Simulation summary

Calculations on the reaction O-WCl4* + H2O + H2O → O-WCl3(OH)* + HCl + H2O (co-reactant's ligand exchange; following O-H* + WCl5 → O-WCl4* + HCl; the grafted W is bonded to one O and one OH of the surface) on silanol-terminated SiO<sub>2</sub>(101) in the α-cristobalite structure, α<sub>OH</sub> = 4.9 OH/nm² (single silanols only) (1.63 nm² simulation cell) with transition-state theory on HSE06-D3(BJ)//r²SCAN+rVV10 (remark: r2SCAN+rVV10 missed its lab check on barriers; a higher saddle may lie on the way; a lower path may exist; the products lie above the transition state; the saddle may be that of another motion) yield a log10 of the rate coefficient in s⁻¹ for crossing the barrier out of the adsorbed state at 100 °C of -2.6, a log10 of the rate coefficient in s⁻¹ for crossing the barrier out of the adsorbed state at 200 °C of 1.2, a log10 of the rate coefficient in s⁻¹ for crossing the barrier out of the adsorbed state at 300 °C of 3.7 and a log10 of the rate coefficient in s⁻¹ for crossing the barrier out of the adsorbed state at 400 °C of 5.4.